Within r²SCAN+D4, the (100) MgLa2 surface (Cmcm, #63) (film thickness 7.6 Å) is found to have an electronic density of states near the Fermi level (within about 0.2 eV) of 1.104 states/eV per atom. A (110)-oriented slab of Pd3Te (thickness ≈ 14 Å) was studied in MS-B86bl, where its electronic density of states near the Fermi level (within about 0.2 eV) equals 0.427 states/eV per atom. Within HSEsol, WFe2Ni (I-4m2, #119) is found to have an electronic density of states near the Fermi level (within about 0.2 eV) of 0.358 states/eV per atom, a spin polarisation of the electronic states near the Fermi level of -36.38 % and a largest local spin magnetic moment μ_spin of 3.017 Bohr magnetons. the (10-11) CoPt2Cu2 surface (R-3m, #166) (film thickness 4.6 Å) was studied in DFT (PBEsol), where its electronic density of states near the Fermi level (within about 0.2 eV) equals 0.834 states/eV per atom, its spin polarisation of the electronic states near the Fermi level equals -45.52 % and its largest local spin magnetic moment μ_spin equals 2.030 Bohr magnetons. Within DFT (PBEsol), the (110) Ti4Nb3 surface (I4/mmm, #139) (film thickness 9.2 Å) is found to have an electronic density of states near the Fermi level (within about 0.2 eV) of 1.565 states/eV per atom. Within hybrid DFT (HSE06), the (001) MnAu5Cu6 surface (Immm, #71) (film thickness 17.8 Å) is found to have an electronic density of states near the Fermi level (within about 0.2 eV) of 0.264 states/eV per atom, a spin polarisation of the electronic states near the Fermi level of -8.01 % and a largest local spin magnetic moment μ_spin of 4.428 Bohr magnetons. the (010) YRuSi surface (Pnma, #62) (film thickness 4.3 Å) was studied in DFT (PBEsol), where its electronic density of states near the Fermi level (within about 0.2 eV) equals 0.611 states/eV per atom. Within DFT (r2SCAN), TaSnSe2 (P-6m2, #187) is found to have an electronic density of states near the Fermi level (within about 0.2 eV) of 0.380 states/eV per atom and a mean Fermi velocity ⟨vF⟩ of 4.902 10⁵ m/s. Within r²SCAN+D3(BJ)-ATM, the (001) CrB-type yttrium monosilicide surface (film thickness 17.1 Å) is found to have an electronic density of states near the Fermi level (within about 0.2 eV) of 0.523 states/eV per atom. 1T-palladium diselenide (P-3m1, #164) was studied in DFT (LDA), where its electronic density of states near the Fermi level (within about 0.2 eV) equals 0.421 states/eV per atom and its mean Fermi velocity ⟨vF⟩ equals 5.112 10⁵ m/s. Within DFT (r2SCAN), the (111) surface of Hf6Al2N (Fm-3m) (5.0 Å film) is found to have an electronic density of states near the Fermi level (within about 0.2 eV) of 1.054 states/eV per atom. the (001) TaPd2 surface (I4/mmm, #139) (film thickness 4.2 Å) was studied in DFT (r2SCAN), where its electronic density of states near the Fermi level (within about 0.2 eV) equals 1.167 states/eV per atom. the (100) SrCoRuGe2 surface (I-4m2, #119) (film thickness 6.2 Å) was studied in r²SCAN+rVV10, where its electronic density of states near the Fermi level (within about 0.2 eV) equals 0.686 states/eV per atom. the (11-20) Hf4CN3 surface (P-3m1, #164) (film thickness 7.9 Å) was studied in DFT (r2SCAN), where its electronic density of states near the Fermi level (within about 0.2 eV) equals 0.485 states/eV per atom. the (10-10) TiWP2 surface (P-3m1, #164) (film thickness 11.0 Å) was studied in DFT (r2SCAN), where its electronic density of states near the Fermi level (within about 0.2 eV) equals 0.728 states/eV per atom. Within DFT (PBEsol), the (110) MnAgAl2 surface (P4/mmm, #123) (film thickness 3.9 Å) (remark: doubtful) is found to have an electronic density of states near the Fermi level (within about 0.2 eV) of 0.578 states/eV per atom. the (11-20) Mo2CoNiSi2 surface (R3m, #160) (film thickness 5.8 Å) was studied in DFT (PBEsol), where its electronic density of states near the Fermi level (within about 0.2 eV) equals 0.921 states/eV per atom. the (100) ScZr2In3 surface (Cmmm, #65) (film thickness 13.2 Å) was studied in DFT (LDA), where its electronic density of states near the Fermi level (within about 0.2 eV) equals 0.980 states/eV per atom. the (10-10) Ru3Ir surface (P63/mmc, #194) (film thickness 9.3 Å) was studied in DFT (LDA) (remark: doubtful), where its electronic density of states near the Fermi level (within about 0.2 eV) equals 1.410 states/eV per atom. Within r²SCAN+rVV10, the (001) TaPt3Ni surface (C2/c, #15) (film thickness 8.9 Å) is found to have an electronic density of states near the Fermi level (within about 0.2 eV) of 0.966 states/eV per atom. the (001) NbCoSi surface (P4/nmm, #129) (film thickness 12.3 Å) was studied in vdW-DF-cx, where its electronic density of states near the Fermi level (within about 0.2 eV) equals 0.565 states/eV per atom. the (100) LaRuGe3 surface (I4mm, #107) (film thickness 6.6 Å) was studied in DFT (r2SCAN), where its electronic density of states near the Fermi level (within about 0.2 eV) equals 0.498 states/eV per atom. Within DFT (r2SCAN), the (100) surface of GdPt2Ge2 (P4/nmm) (6.4 Å film) is found to have an electronic density of states near the Fermi level (within about 0.2 eV) of 0.567 states/eV per atom and a largest local spin magnetic moment μ_spin of 7.164 Bohr magnetons. Within DFT (r2SCAN), Hf2ZrNbN3 (R3m, #160) is found to have an electronic density of states near the Fermi level (within about 0.2 eV) of 0.447 states/eV per atom. the (101) CuGaAl surface (P4/nmm, #129) (film thickness 9.9 Å) was studied in GAM, where its electronic density of states near the Fermi level (within about 0.2 eV) equals 0.452 states/eV per atom. the (100) Nb2W2Mo3 surface (C2/m, #12) (film thickness 14.9 Å) was studied in HSE03+SOC, where its electronic density of states near the Fermi level (within about 0.2 eV) equals 0.559 states/eV per atom. Within OFR2, the (010) TaNbW6 surface (Imm2, #44) (film thickness 11.2 Å) is found to have an electronic density of states near the Fermi level (within about 0.2 eV) of 0.599 states/eV per atom. Within hybrid DFT (HSE06), the (001) surface of Ba2TaS2Se2 (I4/mmm) (16.1 Å film) is found to have an electronic density of states near the Fermi level (within about 0.2 eV) of 0.442 states/eV per atom. the (11-20) Y4SnC2Bi surface (P-6m2, #187) (film thickness 5.4 Å) was studied in hybrid DFT (HSE06), where its electronic density of states near the Fermi level (within about 0.2 eV) equals 0.377 states/eV per atom. the (010) Ag2AsS3 surface (Imm2, #44) (film thickness 5.7 Å) was studied in DFT (LDA), where its electronic density of states near the Fermi level (within about 0.2 eV) equals 0.384 states/eV per atom. Within hybrid DFT (HSE06), the (100) W3CrB4 surface (Imm2, #44) (film thickness 4.6 Å) is found to have an electronic density of states near the Fermi level (within about 0.2 eV) of 0.325 states/eV per atom, a spin polarisation of the electronic states near the Fermi level of -12.39 % and a largest local spin magnetic moment μ_spin of 3.159 Bohr magnetons. Within r²SCAN+SOC, the (100) BaAg2Al2 surface (P4/nmm, #129) (film thickness 9.2 Å) is found to have an electronic density of states near the Fermi level (within about 0.2 eV) of 0.623 states/eV per atom.